Calculated properties

* beta-trisilicon tetranitride, Pt incorporated on the Si sublattice (Pt(Si)), charge 0, atom: N with 3 Si at 1.78 to 1.81 Å and 1 Pt at 2.45 Å, 2.5 Å from the defect: r2SCAN ΔSCF (remark: such values missed their lab check) N 1s core-level shift relative to the same site in the perfect crystal 0.91 eV, N 1s core-level shift with respect to the site-averaged pristine bulk value 1.01 eV, initial-state term of ΔEB(N 1s) (defective minus perfect crystal, same site) 1.48 eV, screening contribution to the N 1s binding-energy shift with respect to the corresponding site in the pristine crystal -0.57 eV
* α-cristobalite SiO2(101) with 4.9 single silanols per nm², N atom (bonded to 2 C and Al; accepting an H bond from O; one of 2 alike) of intact adsorbed Al(NMe2)3, coverage 0.61 per nm²: PBEsol ΔSCF on r2SCAN+rVV10 geometries (remark: not checked against measurements; at best metastable, as a reacted form is lower) shift in nitrogen 1s binding energy from that of N bonded to 2 C and Al in vapor-phase tris(dimethylamino)aluminum (TDMAA) 0.12 eV